| crystal | symmetry | system | theory | electron effective mass [electron masses] | measured |
|---|---|---|---|---|---|
| Cd2SSe | Cm | +3% shear strain between [100] and [010] | DFT (LDA) | 0.07 | - |
| ZnSe (zinc(II) selenide) | #186 | - | DFT-r2SCAN | 0.13 | ZnSe (phase not stated): electron mass = 0.16 m_e (4.2 K, photoluminescence) |
| SnS (tin(II) sulfide) | - | freestanding sheet, cell parameters taken from SnSe | DFT-PBEsol | 0.21 | - |
| ZrGeSi₄N₈ | #6 | (001) in-plane biaxial strain of -2.4% | DFT-PBE | 0.97 | - |
| Ga₄AlP₂As₃ | #160 | - | DFT (LDA) | 0.09 | - |
| BeZn3Se4 | R3m | on the lattice of BeZn3S4 | DFT-r2SCAN | 0.37 | - |
| xanthoconite (silver thioarsenite) | - | uniaxial [001] strain of -2% | mBJ | 1.27 | - |
| Zn₈S₂Se₃Te₃ | #6 | (001) in-plane biaxial strain of -1.5% | GLLB-SC | 0.13 | - |